Q: What does PBEsol give for Ti3Co3Ge2Si (P-6) (+2% biaxial strain in the (0001) plane)?
A: The cell parameter a is 6.155 Å, the lattice parameter c is 3.646 Å, the ρ_calc is 6.854 g cm⁻³, the mean nearest-neighbor separation is 2.416 Å, the minimum first-shell coordination distance d_min of Si is 2.322 Å and the longest Si bond length in the first coordination shell is 2.558 Å.

Task: estimate the rev-vdW-DF2 result for Mo₂STe₃ (P3̄m1) (-1.5% biaxial strain parallel to (0001)).
Answer: cell parameter a 3.388 Å, lattice parameter c 27.50 Å, ρ_calc 7.374 g cm⁻³, mean nearest-neighbor separation 2.624 Å, minimum first-shell coordination distance d_min of Mo 2.446 Å and longest Mo bond length in the first coordination shell 2.724 Å

Q: What does PBEsol give for GeSi3O8 (P3) (+1.2% biaxial strain in the (0001) plane)?
A: The cell parameter a is 5.144 Å, the lattice parameter c is 8.728 Å, the ρ_calc is 2.365 g cm⁻³, the mean nearest-neighbor separation is 1.626 Å, the minimum first-shell coordination distance d_min of Ge is 1.719 Å and the longest Ge bond length in the first coordination shell is 1.738 Å.

As measured, unstrained Cr3Si (A15, Pm-3n) has a density of 6.52 g/cm³ (pycnometric). As measured, unstrained Cr3Si (Cr3Si type (A15), Pm-3n) has a = 4.55 Å.
Task: estimate the PBE result for A15 trichromium silicide (-1.2% biaxial strain parallel to (111)).
Answer: cell parameter a 4.493 Å, ρ_calc 6.743 g cm⁻³, mean nearest-neighbor separation 2.310 Å, minimum first-shell coordination distance d_min of Cr 2.246 Å, longest Cr bond length in the first coordination shell 2.784 Å and relative change in the (111) interplanar spacing 0.848 %

Q: What does PBE give for Ti2Ir3Pt3B2 (P4mm) (at 6 GPa)?
A: The cell parameter a is 3.887 Å, the lattice parameter c is 9.415 Å, the ρ_calc is 14.93 g cm⁻³, the mean nearest-neighbor separation is 2.179 Å, the minimum first-shell coordination distance d_min of Ir is 1.958 Å and the longest Ir bond length in the first coordination shell is 2.104 Å.

Q: What does PBE give for VNi₉Ga₂ (P4/mmm)?
A: The cell parameter a is 3.569 Å and the lattice parameter c is 10.65 Å.

Q: What does PBEsol give for PbSi₃O₈ (Immm)?
A: The cell parameter a is 5.770 Å, the cell length b is 6.114 Å, the lattice parameter c is 6.395 Å, the ρ_calc is 6.175 g cm⁻³ and the mean nearest-neighbor separation is 1.820 Å.

Q: What does PBEsol give for ScInN2 (R-3m) (-1.5% uniaxial strain along [0001])?
A: The cell parameter a is 3.259 Å, the lattice parameter c is 15.32 Å, the ρ_calc is 6.640 g cm⁻³, the mean nearest-neighbor separation is 2.255 Å, the minimum first-shell coordination distance d_min of N is 2.236 Å and the longest N bond length in the first coordination shell is 2.313 Å.

Q: What does PBE+U give for Ba4La2Ni6O13 (Fmmm)?
A: The cell parameter a is 7.969 Å, the cell length b is 8.241 Å and the lattice parameter c is 23.12 Å.

Q: What does PBE give for Tl₃NbSe₄ (I4̄3m)?
A: The cell parameter a is 8.042 Å, the ρ_calc is 6.525 g cm⁻³, the mean nearest-neighbor separation is 2.743 Å, the minimum first-shell coordination distance d_min of Nb is 2.419 Å and the longest Nb bond length in the first coordination shell is 2.419 Å.

Q: What does PBEsol give for Si₂GeN₄ (P1)?
A: The cell parameter a is 5.736 Å, the cell length b is 7.898 Å, the lattice parameter c is 7.932 Å, the ρ_calc is 3.939 g cm⁻³, the mean nearest-neighbor separation is 1.747 Å and the minimum first-shell coordination distance d_min of N is 1.707 Å.

Task: estimate the PBE+D3(BJ) result for GaNbSe₄ (P2/m).
Answer: cell parameter a 5.804 Å, cell length b 3.506 Å, lattice parameter c 6.513 Å, ρ_calc 5.997 g cm⁻³, mean nearest-neighbor separation 2.557 Å and conventional unit-cell parameter β 91.31 °

Task: estimate the PBE+D3(BJ) result for Hf₂ZrS₃Se₃ (P3m1).
Answer: cell parameter a 3.665 Å, lattice parameter c 17.72 Å, ρ_calc 6.293 g cm⁻³ and mean nearest-neighbor separation 2.600 Å

Q: What does PBEsol give for TaNbVN3 (P3m1) (at 2 GPa)?
A: The cell parameter a is 2.895 Å, the lattice parameter c is 16.10 Å, the ρ_calc is 10.42 g cm⁻³, the mean nearest-neighbor separation is 2.134 Å, the minimum first-shell coordination distance d_min of N is 2.078 Å and the longest N bond length in the first coordination shell is 2.185 Å.

Task: estimate the PBEsol result for InTlBi₂ (P3m1).
Answer: cell parameter a 4.793 Å, lattice parameter c 7.857 Å, ρ_calc 7.829 g cm⁻³, mean nearest-neighbor separation 2.930 Å, minimum first-shell coordination distance d_min of Tl 2.948 Å and longest Tl bond length in the first coordination shell 2.974 Å

Task: estimate the PBEsol result for Au₃Cu₄ (Imm2) (+2% biaxial strain parallel to (001)).
Answer: cell parameter a 2.824 Å, cell length b 3.543 Å, lattice parameter c 19.59 Å, ρ_calc 14.32 g cm⁻³, mean nearest-neighbor separation 2.575 Å and minimum first-shell coordination distance d_min of Cu 2.450 Å